Computed values

Compound; Case; Theory; Remark; Result
interfacial Pd in the Ru(0001)/β-Si3N4(0001) coincidence-lattice supercell; 1 solute per 1.58 nm², 25:3 surface unit cell match, twist angle 30°, Si3N4 strain 2.6% and 2.6%; PBEsol; "the same calculation in r2SCAN missed its lab check; an idealized interface, with no sites tried inside the Si3N4; the fracture surfaces are metastable"; effect of solute on work of separation, per solute atom, Rice-Wang (positive = cohesion-enhancing, negative = embrittling), Ru-side fracture surface carrying the solute -0.02 eV
W at a Co site of the [001] Σ5 (310) symmetric tilt grain boundary in C1 (CaF2-type) CoSi2; 1 solute atom per 0.89 nm²; PBEsol; "not checked against measurements; a lower, rearranged form isn't counted; the fracture surfaces are metastable"; Δ(2γ_int) per solute atom in the Rice-Wang model, solute at its most stable site on either fracture surface (negative = embrittling) -0.55 eV
O replacing N at the Σ5 [001] tilt boundary with symmetric (210) boundary planes in NaCl-structure TiN; 1 solute atom per 0.80 nm²; PBEsol; not checked against measurements; Δ(2γ_int) per solute atom in the Rice-Wang model, solute at its most stable site on either fracture surface (negative = embrittling) -0.43 eV
Hf at the bcc Mo Σ11 (332)[1-10] symmetric tilt boundary; 1 solute atom per 0.93 nm²; PBEsol; only its sign in r2SCAN was checked against measurements; effect of solute on work of separation, per solute atom, Rice-Wang (positive = cohesion-enhancing, negative = embrittling), without solute rearrangement to other surface sites 0.08 eV